crystal & space group & theory & result \\
\hline
CaTa2O3(PO4)2 & C2/c & DFT (r2SCAN) & hole effective mass along a direction 20° from [10$\bar{1}$] 2.6 m0; hole effective mass along a direction 32° from [101] 5.3 m0; m$_h$* along b 9.5 m0 \\
Li7OsO6 & P1 & DFT (r2SCAN) & hole effective mass at 3° from the c axis 6.6 m0; effective mass of holes at 10° to the ac-plane normal 11 m0; hole effective mass m$_h$* at 23° from the (100) normal 19 m0 \\
LiNpTi$_2$O$_8$ & C2/m & DFT (r2SCAN) & hole effective mass m$_h$* at 20° from the (100) normal 1.1 m0; m$_h$* along b 2.3 m0; hole effective mass at 20° from the c axis 2.3 m0 \\
TlIO3 & R3m & DFT (r2SCAN) & ab-plane hole mass 1.9 m0; hole effective mass along the c axis 1.5 m0 \\
SrCdOS & P63mc & DFT (r2SCAN) & ab-plane hole mass 1.0 m0; hole effective mass along the c axis 2.2 m0 \\
RuMo$_2$Se$_4$ & P$\bar{1}$ & DFT (r2SCAN) & hole effective mass at 24° from the c axis 0.60 m0; hole effective mass along a direction 30° from [1$\bar{1}$1] 1.1 m0; hole effective mass along a direction 12° from [110] 3.4 m0 \\
ErBiGeO$_5$ & Pbca & DFT (r2SCAN) & m$_h$* along b 3.7 m0; hole effective mass along the c axis 5.0 m0; hole effective mass along a 5.3 m0 \\
CaLaCuS$_3$ & Pnma & DFT (r2SCAN) & m$_h$* along b 2.4 m0; hole effective mass along a 5.1 m0; hole effective mass along the c axis 6.7 m0 \\
Na$_3$Tl$_3$SnO$_8$ & R$\bar{3}$m & DFT (r2SCAN) & ab-plane hole mass 1.9 m0 \\
Li$_3$LaNp$_2$S$_6$ & C2/m & DFT (r2SCAN) & m$_h$* along b 7.5 m0; effective mass of holes at 8° to the a-axis 13 m0; valence-band hole effective mass at an angle of 8° to the reciprocal axis c* 43 m0 \\
Ba(O$_2$)F & Cm & DFT (r2SCAN) & hole effective mass at 17° from the c axis 1.8 m0; hole effective mass m$_h$* at 17° from the (100) normal 12 m0; m$_h$* along b 15 m0 \\
Tl$_2$NiBr$_5$ & I4mm & r2SCAN+U+rVV10 & ab-plane hole mass 0.32 m0; hole effective mass along the c axis 1.4 m0 \\
Cs$_2$VTe$_2$Se & C2/m & r2SCAN+rVV10 & m$_h$* along b 3.2 m0; hole effective mass at 2° from the c axis 24 m0 \\
Rb$_2$AcSbTe$_4$ & P2/m & r2SCAN+rVV10 & hole effective mass along a 0.60 m0; m$_h$* along b 1.5 m0; out-of-plane hole effective mass (⊥ ab) 42 m0 \\
Ca$_2$MnNbO$_6$ & P2$_1$/m & r2SCAN+U & effective mass of holes at 5° to the a-axis 2.9 m0; m$_h$* along b 7.0 m0; valence-band hole effective mass at an angle of 5° to the reciprocal axis c* 31 m0 \\
Cu$_9$O$_2$(PO$_4$)$_4$(OH)$_2$ & P$\bar{1}$ & DFT (r2SCAN) & hole effective mass m$_h$* at 4° from the (100) normal 6.6 m0; [011] hole mass 23 m0 \\